NbWS3Se (P21/m) was studied in r²SCAN+D3(BJ), where its N(E) within ~0.4 eV of EF equals 0.412 states/eV per atom.